First-principles data

ordered NbSeI$_{0.5}$Cl$_{0.5}$ (Imm2, #44) | r2SCAN+rVV10 | Bader volume averaged over Nb sites 14.6 Å^3 | Bader volume averaged over Se sites 27.1 Å^3 | Bader volume averaged over I sites 35.6 Å^3 | Bader volume averaged over Cl sites 26.1 Å^3
Sc6RhAl2 (P-62m) | r2SCAN meta-GGA | ε″ (interband, 3 eV) 11 | ε″ (interband, 5 eV) 6.5
Ca2AgAl (P4/mmm) | r2SCAN meta-GGA | colour parameter L* 78 | colour parameter a* 3 | colour coordinate b* 8 | CIELAB chroma 9
Na5NbO5 (C2/c) | r2SCAN shifted to the HSE06 gap | n (E ∥ b, λ = 589 nm) 1.72 | n at 589 nm along the indicatrix axis 33° from the crystallographic c axis 1.76 | RI at 589 nm (vibration direction 49° from a) 1.79